## β-zirconium chloronitride (0001)
band alignment in G0W0 (on r²SCAN's bands) results
G0W0 electron affinity of the most stable surface: 4.58 eV

## indium orthovanadate-III (011)
band alignment in G0W0 (on r²SCAN's bands) results
G0W0 electron affinity of the most stable surface: 4.09 eV